DFT results

PET-OMat-S (machine-learned potential) run on Li2InMnSe4 (P2/m) (remark: without LO-TO splitting) finished: highest-frequency Γ mode without LO–TO splitting = 267 cm⁻¹
PET-OMat-S (machine-learned potential) run on Na3Cu3P2S8 (P1) (remark: without LO-TO splitting) finished: highest-frequency Γ mode without LO–TO splitting = 519 cm⁻¹
PET-OMat-S (machine-learned potential) run on HgZn3SeTe3 (Amm2) (remark: without LO-TO splitting) finished: highest-frequency Γ mode without LO–TO splitting = 167 cm⁻¹
hybrid DFT (HSE06) run on Pd2AuSn (P4/mmm) (remark: without LO-TO splitting) finished: highest-frequency Γ mode without LO–TO splitting = 185 cm⁻¹
DFT-PBEsol run on Ca2AlNbO6 (Fm-3m) (remark: without LO-TO splitting) finished: highest-frequency Γ mode without LO–TO splitting = 894 cm⁻¹
DFT-PBEsol run on BaCaPBr (R-3m) (remark: without LO-TO splitting) finished: highest-frequency Γ mode without LO–TO splitting = 257 cm⁻¹
SevenNet-0 (machine-learned potential) run on Cs2KInH4 (Cm) (remark: without LO-TO splitting) finished: highest-frequency Γ mode without LO–TO splitting = 1345 cm⁻¹
PET-OMAD-S (machine-learned potential) run on KHfS2 (R-3m) (remark: without LO-TO splitting) finished: highest-frequency Γ mode without LO–TO splitting = 327 cm⁻¹
PET-OMat-S (machine-learned potential) run on NaBaAgTiS4 (I-4) (remark: without LO-TO splitting) finished: highest-frequency Γ mode without LO–TO splitting = 399 cm⁻¹
PET-OMat-S (machine-learned potential) run on CoAg3Cu4 (Pmm2) (remark: without LO-TO splitting) finished: highest-frequency Γ mode without LO–TO splitting = 212 cm⁻¹
PET-MAD-S 1.6 (machine-learned potential) run on Ba2SrZn3In9 (Fmm2) (remark: without LO-TO splitting) finished: highest-frequency Γ mode without LO–TO splitting = 193 cm⁻¹
PET-MAD-S 1.6 (machine-learned potential) run on Sr2Pd4As3Pb (P-4m2) (remark: without LO-TO splitting) finished: highest-frequency Γ mode without LO–TO splitting = 218 cm⁻¹
PET-MAD-S 1.6+D3(BJ) (machine-learned potential) run on C16H22Br6F2As2Sn (P-1) (remark: without LO-TO splitting) finished: highest-frequency Γ mode without LO–TO splitting = 3198 cm⁻¹
PET-OMat-S (machine-learned potential) run on MnFePtNi5 (P4/mmm) (remark: without LO-TO splitting) finished: highest-frequency Γ mode without LO–TO splitting = 268 cm⁻¹
PET-OMAD-S+D3(BJ) (machine-learned potential) run on C6H16Al2Cl4N2 (P-1), at 0.5 GPa (remark: without LO-TO splitting) finished: highest-frequency Γ mode without LO–TO splitting = 3051 cm⁻¹
DFT-PBEsol run on Cs2US4 (I4/mmm) (remark: without LO-TO splitting) finished: highest-frequency Γ mode without LO–TO splitting = 354 cm⁻¹
DFT-PBEsol run on AgF2H (R-3m) (remark: without LO-TO splitting) finished: highest-frequency Γ mode without LO–TO splitting = 1578 cm⁻¹
MACE-MPA-0 (machine-learned potential) run on BaTlO6I (P312) (remark: without LO-TO splitting) finished: highest-frequency Γ mode without LO–TO splitting = 629 cm⁻¹
PET-OMat-S (machine-learned potential) run on Pt3CuAl4 (Pmmm) (remark: without LO-TO splitting) finished: highest-frequency Γ mode without LO–TO splitting = 315 cm⁻¹
PET-OMat-S (machine-learned potential) run on PbHg2STe2 (Imm2) (remark: without LO-TO splitting) finished: highest-frequency Γ mode without LO–TO splitting = 188 cm⁻¹
PET-OMAD-S (machine-learned potential) run on V9Se8 (P1) (remark: without LO-TO splitting) finished: highest-frequency Γ mode without LO–TO splitting = 328 cm⁻¹
DFT-PBEsol run on MoFeGa (I4mm) (remark: doubtful; without LO-TO splitting) finished: highest-frequency Γ mode without LO–TO splitting = 272 cm⁻¹
DFT-PBEsol run on Mg3HgN2O (P4/mmm) (remark: without LO-TO splitting) finished: highest-frequency Γ mode without LO–TO splitting = 627 cm⁻¹
PET-OMat-S (machine-learned potential) run on BaPdIrSi2 (I-4m2) (remark: without LO-TO splitting) finished: highest-frequency Γ mode without LO–TO splitting = 318 cm⁻¹
DFT-PBEsol run on Ti5Nb4Ir (P4/mmm) (remark: without LO-TO splitting) finished: highest-frequency Γ mode without LO–TO splitting = 292 cm⁻¹
MACE-MPA-0 (machine-learned potential) run on Sr2In6Cd (P-3m1) (remark: without LO-TO splitting) finished: highest-frequency Γ mode without LO–TO splitting = 128 cm⁻¹
DFT (r2SCAN) run on Cr4Mg2CAs (P-3m1) (remark: doubtful; without LO-TO splitting) finished: highest-frequency Γ mode without LO–TO splitting = 600 cm⁻¹
DFT-PBEsol run on TaRh2B4 (Immm) (remark: without LO-TO splitting) finished: highest-frequency Γ mode without LO–TO splitting = 757 cm⁻¹
DFT-PBEsol run on Nb5Ni2 (I4/mmm) (remark: without LO-TO splitting) finished: highest-frequency Γ mode without LO–TO splitting = 250 cm⁻¹
DFT-PBEsol run on Mn2Co4AlSn (R-3m) (remark: without LO-TO splitting) finished: highest-frequency Γ mode without LO–TO splitting = 354 cm⁻¹
PET-OMAD-S (machine-learned potential) run on Au4Ge (P4/nbm) (remark: without LO-TO splitting) finished: highest-frequency Γ mode without LO–TO splitting = 171 cm⁻¹
PET-OMat-S (machine-learned potential) run on Ru4FeGa5 (P4/mmm) (remark: without LO-TO splitting) finished: highest-frequency Γ mode without LO–TO splitting = 220 cm⁻¹